Calculations on polar orthorhombic (Pca21) HfO2 with Al on 12.5% of the cation sites and Nb on 12.5% of the cation sites (stress-free, one quasi-random Hf24Al4Nb4O64 cell, uniform polarization reversal through the tetragonal structure) with HSE06 on r2SCAN+rVV10 geometries (remark: not checked against measurements; the tetragonal structure is distorted) yield a switching barrier of 15.7 meV per formula unit. With r2SCAN+rVV10, we obtain for wurtzite Al₀.₆₇Sc₀.₃₃N doped with Ge (6.25% of cation sites), charge-compensated by cation vacancies (2.08% of cation sites) (stress-free, single Al₂₈Sc₁₆Ge₃N₄₈ special quasirandom structure, collective polarization reversal through the hexagonal-BN-like intermediate) (remark: not checked against measurements) a switching barrier of 102.6 meV per formula unit, an energy of the reversed state relative to the start, with the dopants left in place of -1.2 meV per formula unit and a spontaneous polarization (half the charge switched along c) of 108.7 μC/cm². Calculations on Y,Ge-codoped polar orthorhombic (Pca2_1) ZrO₂ with Y on 6.25% and Ge on 3.12% of the cation sites and compensating vacancies on 1.56% of the O sites (0 GPa, one Zr₂₉Y₂GeO₆₃ quasirandom supercell, spatially uniform +P to −P switching, tetragonal pathway) with r2SCAN meta-GGA (remark: not checked against measurements) yield a switching barrier of 31.8 meV per formula unit, an energy of the reversed state relative to the start, with the dopants left in place of 26.4 meV per formula unit and a spontaneous polarization (half the charge switched along c) of 42.2 μC/cm². Calculations on w-AlN:La with La at 8.33% of cation sites ((0001) layer, -1% biaxial strain, one quasi-random Al₄₄La₄N₄₈ structure, lowest polarization-inversion path found with no constraint on the path, 48 formula units) with r2SCAN meta-GGA (remark: not checked against measurements) yield a switching barrier of 49.4 meV per formula unit. With r2SCAN meta-GGA, we obtain for La- and F-doped o-Hf₀.₅Zr₀.₅O₂ (Pca2₁), La on 12.5% of cation sites and F on 6.25% of anion sites (zero stress, one Hf₁₄Zr₁₄La₄O₆₀F₄ SQS supercell, coherent switching, oxygen moving across the cation planes, Pbcm pathway) (remark: not checked against measurements) a switching barrier of 157.0 meV per formula unit, an energy of the reversed state relative to the start, with the dopants left in place of 18.9 meV per formula unit and a spontaneous polarization (half the charge switched along c) of 68.5 μC/cm². Calculations on polar orthorhombic (Pca21) HfO₂ with Nd on 6.25% of the cation sites and compensating vacancies on 1.56% of the O sites (0 GPa, one Hf₃₀Nd₂O₆₃ quasirandom supercell, spatially uniform +P to −P switching, tetragonal pathway) with r2SCAN meta-GGA (remark: not checked against measurements; the tetragonal structure is distorted) yield a switching barrier of 57.8 meV per formula unit, an energy of the reversed state relative to the start, with the dopants left in place of 34.9 meV per formula unit and a spontaneous polarization (half the charge switched along c) of 46.7 μC/cm². Calculations on polar orthorhombic (Pca21) Hf₀.₅Zr₀.₅O₂ with La on 6.25% of the cation sites and compensating vacancies on 1.56% of the O sites (0 GPa, one Hf₁₅Zr₁₅La₂O₆₃ quasirandom supercell, spatially uniform +P to −P switching, tetragonal pathway) with HSE06 on r2SCAN+rVV10 geometries (remark: not checked against measurements; the tetragonal structure is distorted) yield a switching barrier of 52.4 meV per formula unit. Calculations on wurtzite AlN alloyed with Zn and V at 8.33% and 4.17% of the cation sites, respectively (stress-free, single Al₄₂Zn₄V₂N₄₈ special quasirandom structure, collective polarization reversal through the hexagonal-BN-like intermediate) with HSE06 on r2SCAN+rVV10 geometries (remark: not checked against measurements) yield a switching barrier of 216.2 meV per formula unit. Calculations on La,Al-codoped polar orthorhombic (Pca2_1) Hf₀.₅Zr₀.₅O₂ with La on 3.12% and Al on 3.12% of the cation sites and compensating vacancies on 1.56% of the O sites (stress-free, single Hf₁₅Zr₁₅LaAlO₆₃ special quasirandom structure, lowest-barrier path found without constraints for polarization reversal in 32 formula units) with DFT-LDA (remark: not checked against measurements) yield a switching barrier of 30.9 meV per formula unit. Calculations on w-GaN:Lu with Lu at 33.3% of cation sites (stress-free, single Ga₃₂Lu₁₆N₄₈ special quasirandom structure, lowest-barrier path found without constraints for polarization reversal in 48 formula units) with r2SCAN meta-GGA (remark: not checked against measurements) yield a switching barrier of 68.6 meV per formula unit. With HSE06 on r2SCAN+rVV10 geometries, we obtain for wurtzite GaN alloyed with Zn and Ti at 8.33% and 8.33% of the cation sites, respectively (stress-free, single Ga₄₀Zn₄Ti₄N₄₈ special quasirandom structure, collective polarization reversal through the hexagonal-BN-like intermediate) (remark: not checked against measurements) a switching barrier of 377.2 meV per formula unit. With DFT (PBEsol), we obtain for Ce-substituted Pca2₁ ZrO₂, 6.25% of cation sites (uniform cation-plane-crossing switching path through Pbcm (oxygen crosses), (111) film, ε_biax = -3%, one quasirandom Zr₃₀Ce₂O₆₄ cell) (remark: not checked against measurements) a switching barrier of 108.2 meV per formula unit, an energy of the reversed state relative to the start, with the dopants left in place of 8.0 meV per formula unit and a spontaneous polarization (half the charge switched along c) of 66.2 μC/cm². Calculations on polar orthorhombic (Pca21) HfO₂ with Mg on 3.12% of the cation sites and compensating vacancies on 1.56% of the O sites ((111)-oriented film at 0% epitaxial strain, biaxial, one Hf₃₁MgO₆₃ special quasirandom structure, uniform switching through the t-phase) with DFT-LDA (remark: not checked against measurements; the tetragonal structure is distorted) yield a switching barrier of 62.7 meV per formula unit, an energy of the reversed state relative to the start, with the dopants left in place of 9.1 meV per formula unit and a spontaneous polarization (half the charge switched along c) of 52.6 μC/cm². Calculations on w-AlN:Sc with Sc at 25% of cation sites ((0001) layer, +3% biaxial strain, one quasi-random Al₃₆Sc₁₂N₄₈ structure, lowest polarization-inversion path found with no constraint on the path, 48 formula units) with HSE06 on r2SCAN+rVV10 geometries (remark: not checked against measurements) yield a switching barrier of 54.0 meV per formula unit. With HSE06 on r2SCAN+rVV10 geometries, we obtain for Ta- and N-doped o-Hf₀.₅Zr₀.₅O₂ (Pca2₁), Ta on 3.12% of cation sites and N on 1.56% of anion sites (0 GPa, one Zr₁₆Hf₁₅TaO₆₃N quasirandom supercell, spatially uniform +P to −P switching, tetragonal pathway) (remark: not checked against measurements) a switching barrier of 57.9 meV per formula unit. With DFT-LDA, we obtain for La,Sc-codoped polar orthorhombic (Pca2_1) HfO₂ with La on 3.12% and Sc on 3.12% of the cation sites and compensating vacancies on 1.56% of the O sites (stress-free, single Hf₃₀LaScO₆₃ special quasirandom structure, lowest-barrier path found without constraints for polarization reversal in 32 formula units) (remark: not checked against measurements) a switching barrier of 47.7 meV per formula unit. Calculations on polar orthorhombic (Pca21) Hf0.5Zr0.5O2 with Ca on 3.12% of the cation sites and compensating vacancies on 1.56% of the O sites ((111) film at -3% biaxial strain, one quasi-random Zr16Hf15CaO63 cell, uniform polarization reversal through the tetragonal structure) with r2SCAN meta-GGA (remark: not checked against measurements) yield a switching barrier of 33.5 meV per formula unit, an energy of the reversed state relative to the start, with the dopants left in place of 27.2 meV per formula unit and a spontaneous polarization (half the charge switched along c) of 50.0 μC/cm². Calculations on polar orthorhombic (Pca21) ZrO2 with Y on 6.25% of the cation sites, Ce on 3.12% of the cation sites and compensating vacancies on 1.56% of the O sites (stress-free, one quasi-random Zr29Y2CeO63 cell, lowest unconstrained path found for polarization reversal in 32 formula units) with r2SCAN+rVV10 (remark: not checked against measurements) yield a switching barrier of 27.6 meV per formula unit. With r2SCAN meta-GGA, we obtain for wurtzite AlN alloyed with Zn and Si at 8.33% and 8.33% of the cation sites, respectively ((0001) layer, -3% biaxial strain, one quasi-random Al₄₀Zn₄Si₄N₄₈ structure, lowest polarization-inversion path found with no constraint on the path, 48 formula units) (remark: not checked against measurements) a switching barrier of 92.6 meV per formula unit. With r2SCAN meta-GGA, we obtain for wurtzite-type GaN doped with beryllium on 4.17% of the cation sites and oxygen on 4.17% of the anion sites (stress-free, single Ga₄₆Be₂N₄₆O₂ special quasirandom structure, lowest-barrier path found without constraints for polarization reversal in 48 formula units) (remark: not checked against measurements) a switching barrier of 110.3 meV per formula unit. Calculations on polar orthorhombic (Pca21) ZrO₂ with Gd on 6.25% of the cation sites and compensating vacancies on 1.56% of the O sites (uniform cation-plane-crossing switching path through Pbcm (oxygen crosses), (111) film, ε_biax = +2%, one quasirandom Zr₃₀Gd₂O₆₃ cell) with r2SCAN meta-GGA (remark: not checked against measurements) yield a switching barrier of 165.2 meV per formula unit, an energy of the reversed state relative to the start, with the dopants left in place of -0.1 meV per formula unit and a spontaneous polarization (half the charge switched along c) of 73.3 μC/cm². Calculations on polar orthorhombic (space group No. 29) HfO₂ with Y on 6.25% of cation sites, compensating V_O on 1.56% and uncompensated V_O on 1.56% of O sites (stress-free, single Hf₃₀Y₂O₆₂ special quasirandom structure, lowest-barrier path found without constraints for polarization reversal in 32 formula units) with DFT (PBEsol) (remark: not checked against measurements; a path that begins at a vacancy wasn't tried) yield a switching barrier of 49.0 meV per formula unit. With r2SCAN+rVV10, we obtain for w-AlN:Yb with Yb at 4.17% of cation sites (stress-free, single Al₄₆Yb₂N₄₈ special quasirandom structure, collective polarization reversal through the hexagonal-BN-like intermediate) (remark: not checked against measurements) a switching barrier of 219.6 meV per formula unit, an energy of the reversed state relative to the start, with the dopants left in place of 0.0 meV per formula unit and a spontaneous polarization (half the charge switched along c) of 131.9 μC/cm². With DFT-LDA, we obtain for polar orthorhombic (Pca21) ZrO₂ with Ca on 3.12% of the cation sites and compensating vacancies on 1.56% of the O sites ((001) layer, +3% biaxial strain, one quasi-random Zr₃₁CaO₆₃ structure, lowest polarization-inversion path found with no constraint on the path, 32 formula units) (remark: not checked against measurements; the path passes a structure below both polar states; its saddle is one of uniform reversal) a switching barrier of 13.1 meV per formula unit. Calculations on La,Ga-codoped polar orthorhombic (Pca2_1) ZrO₂ with La on 3.12% and Ga on 3.12% of the cation sites and compensating vacancies on 1.56% of the O sites (stress-free, single Zr₃₀LaGaO₆₃ special quasirandom structure, lowest-barrier path found without constraints for polarization reversal in 32 formula units) with DFT-LDA (remark: not checked against measurements) yield a switching barrier of 22.7 meV per formula unit. With DFT (PBEsol), we obtain for polar orthorhombic (Pca21) ZrO₂ with Be on 3.12% of the cation sites and compensating vacancies on 1.56% of the O sites (zero stress, one Zr₃₁BeO₆₃ SQS supercell, coherent switching, oxygen moving across the cation planes, Pbcm pathway) (remark: not checked against measurements) a switching barrier of 136.8 meV per formula unit, an energy of the reversed state relative to the start, with the dopants left in place of 11.3 meV per formula unit and a spontaneous polarization (half the charge switched along c) of 70.8 μC/cm². Calculations on wurtzite GaN alloyed with Ca and Si at 16.7% and 16.7% of the cation sites, respectively (stress-free, single Ga₃₂Ca₈Si₈N₄₈ special quasirandom structure, collective polarization reversal through the hexagonal-BN-like intermediate) with r2SCAN meta-GGA (remark: not checked against measurements) yield a switching barrier of 419.4 meV per formula unit, an energy of the reversed state relative to the start, with the dopants left in place of -1.8 meV per formula unit and a spontaneous polarization (half the charge switched along c) of 126.8 μC/cm². With r2SCAN+rVV10, we obtain for La,Si-codoped polar orthorhombic (Pca2_1) Hf₀.₅Zr₀.₅O₂ with La on 6.25% and Si on 3.12% of the cation sites and compensating vacancies on 1.56% of the O sites (mechanically free, single SQS configuration Zr₁₅Hf₁₄La₂SiO₆₃, uniform polarization flip, spacer layers turn polar and polar layers turn into spacers) (remark: not checked against measurements; includes an atom's hop to another site) a switching barrier of 55.1 meV per formula unit, an energy of the reversed state relative to the start, with the dopants left in place of 5.4 meV per formula unit and a spontaneous polarization (half the charge switched along c) of 48.6 μC/cm². Calculations on w-AlN:B with B at 8.33% of cation sites ((0001) film, -2% biaxial strain, Al₄₄B₄N₄₈ SQS cell, homogeneous polarization switching via the h-BN-like structure) with DFT (PBEsol) (remark: not checked against measurements) yield a switching barrier of 502.0 meV per formula unit and an energy of the reversed state relative to the start, with the dopants left in place of 0.0 meV per formula unit. Calculations on polar orthorhombic (Pca21) HfO₂ with Fe on 6.25% of the cation sites and compensating vacancies on 1.56% of the O sites (zero stress, one Hf₃₀Fe₂O₆₃ SQS supercell, coherent switching, oxygen moving across the cation planes, Pbcm pathway) with r2SCAN meta-GGA (remark: not checked against measurements) yield a switching barrier of 163.0 meV per formula unit, an energy of the reversed state relative to the start, with the dopants left in place of 3.1 meV per formula unit and a spontaneous polarization (half the charge switched along c) of 70.4 μC/cm². Calculations on polar orthorhombic (Pca21) ZrO₂ with Yb on 6.25% of the cation sites and compensating vacancies on 1.56% of the O sites (stress-free, single Zr₃₀Yb₂O₆₃ special quasirandom structure, lowest-barrier path found without constraints for polarization reversal in 32 formula units) with HSE06 on r2SCAN+rVV10 geometries (remark: not checked against measurements) yield a switching barrier of 27.2 meV per formula unit. With DFT-LDA, we obtain for o-ZrO₂ (Pca2₁, polar) ((001) epitaxial film, -2% biaxial strain, polarization reversal of 32 formula units along the lowest path found without constraints) (remark: not checked against measurements; the path passes a structure below both polar states) a switching barrier of 29.5 meV per formula unit.